First-principles data

formula	symmetry	functional	result
intermetallic Hf2MnCo2Al5	P4/mbm	r2SCAN	5d orbital population per Hf atom (occupied states) 3.1; normalized first moment of the occupied Hf 5d projected density of states about EF -2.56 eV; 3d orbital population per Mn atom (occupied states) 5.7; normalized first moment of the occupied Mn 3d projected density of states about EF -2.88 eV; 3d orbital population per Co atom (occupied states) 8.0; normalized first moment of the occupied Co 3d projected density of states about EF -1.89 eV
intermetallic NbRh6Zn5	Cmmm	r2SCAN	4d orbital population per Nb atom (occupied states) 4.0; normalized first moment of the occupied Nb 4d projected density of states about EF -3.54 eV; 4d orbital population per Rh atom (occupied states) 8.6; normalized first moment of the occupied Rh 4d projected density of states about EF -2.42 eV; 3d orbital population per Zn atom (occupied states) 10; normalized first moment of the occupied Zn 3d projected density of states about EF -6.96 eV
thallium bismuth scandium telluride Tl4BiSc3Te8	R-3m	r2SCAN+rVV10	6s orbital population per Tl atom (occupied states) 1.9; occupied Tl 6s band centre relative to the VBM -5.74 eV; 6p orbital population per Tl atom (occupied states) 1.1; 6s orbital population per Bi atom (occupied states) 2.0; occupied Bi 6s band centre relative to the VBM -11.59 eV; 6p orbital population per Bi atom (occupied states) 2.5
Sc8P3Se4S	R-3m	r2SCAN	3p orbital population per S atom (occupied states) 4.8; normalized first moment of the occupied S 3p projected density of states about EF -5.51 eV
magnesium iron germanide Mg2Fe3Ge4	Fmmm	r2SCAN	3d orbital population per Fe atom (occupied states) 6.9; normalized first moment of the occupied Fe 3d projected density of states about EF -2.72 eV; 4s orbital population per Ge atom (occupied states) 1.6; normalized first moment of the occupied Ge 4s projected density of states about EF -8.85 eV; 4p orbital population per Ge atom (occupied states) 3.1; normalized first moment of the occupied Ge 4p projected density of states about EF -3.90 eV
NaLu(SeO4)2	C2/m	r2SCAN	5d orbital population per Lu atom (occupied states) 1.1; occupied Lu 5d band centre relative to the VBM -3.42 eV; 4f orbital population per Lu atom (occupied states) 14; occupied Lu 4f band centre relative to the VBM -1.81 eV; 4p orbital population per Se atom (occupied states) 1.4; occupied Se 4p band centre relative to the VBM -5.42 eV
intermetallic Sr4CdTl3	I4/mmm	r2SCAN	4d orbital population per Cd atom (occupied states) 10; normalized first moment of the occupied Cd 4d projected density of states about EF -8.99 eV; 6s orbital population per Tl atom (occupied states) 1.7; normalized first moment of the occupied Tl 6s projected density of states about EF -6.47 eV; 6p orbital population per Tl atom (occupied states) 2.9; normalized first moment of the occupied Tl 6p projected density of states about EF -1.10 eV
Rb3EuSi2O7	P6_3/mmc	r2SCAN	3p orbital population per Si atom (occupied states) 0.9; occupied Si 3p band centre relative to the VBM -3.90 eV; 2p orbital population per O atom (occupied states) 5.1; occupied O 2p band centre relative to the VBM -2.19 eV
titanium vanadium antimonide TiVSb	I4/mmm	r2SCAN	3d orbital population per Ti atom (occupied states) 3.0; normalized first moment of the occupied Ti 3d projected density of states about EF -1.71 eV; 3d orbital population per V atom (occupied states) 4.0; normalized first moment of the occupied V 3d projected density of states about EF -1.54 eV; 5s orbital population per Sb atom (occupied states) 1.5; normalized first moment of the occupied Sb 5s projected density of states about EF -10.54 eV
Fe3Pu(BO3)4	C2	r2SCAN+U	2p orbital population per B atom (occupied states) 1.0; occupied B 2p band centre relative to the VBM -6.27 eV; 2p orbital population per O atom (occupied states) 5.0; occupied O 2p band centre relative to the VBM -4.65 eV
strontium iron plutonium oxide SrFePuO6	P-31c	r2SCAN+U	2p orbital population per O atom (occupied states) 4.7; occupied O 2p band centre relative to the VBM -2.41 eV
hafnium tin selenide HfSnSe4	P2/m	r2SCAN+rVV10	5d orbital population per Hf atom (occupied states) 2.5; 5s orbital population per Sn atom (occupied states) 1.3; normalized first moment of the occupied Sn 5s projected density of states about EF -7.75 eV; 5p orbital population per Sn atom (occupied states) 2.0; 4p orbital population per Se atom (occupied states) 4.5; normalized first moment of the occupied Se 4p projected density of states about EF -2.25 eV
gadolinium titanium oxysulfide (Gd2Ti2O5S2)	I4/mmm	r2SCAN	2p orbital population per O atom (occupied states) 4.9; occupied O 2p band centre relative to the VBM -3.97 eV; 3p orbital population per S atom (occupied states) 4.7; occupied S 3p band centre relative to the VBM -1.71 eV
intermetallic Sr2Ag3Al4Sn	P-4m2	r2SCAN	5p orbital population per Sn atom (occupied states) 3.0; normalized first moment of the occupied Sn 5p projected density of states about EF -3.40 eV
intermetallic V2Pd3Pt	Pmm2	r2SCAN	3d orbital population per V atom (occupied states) 3.7; normalized first moment of the occupied V 3d projected density of states about EF -1.86 eV; 4d orbital population per Pd atom (occupied states) 9.2; normalized first moment of the occupied Pd 4d projected density of states about EF -3.37 eV; 5d orbital population per Pt atom (occupied states) 8.9; normalized first moment of the occupied Pt 5d projected density of states about EF -3.76 eV
Sc5Cu4Ga	P4/mmm	r2SCAN	3d orbital population per Sc atom (occupied states) 1.9; normalized first moment of the occupied Sc 3d projected density of states about EF -1.91 eV; 3d orbital population per Cu atom (occupied states) 9.7; normalized first moment of the occupied Cu 3d projected density of states about EF -3.36 eV; 4s orbital population per Ga atom (occupied states) 1.2; normalized first moment of the occupied Ga 4s projected density of states about EF -6.57 eV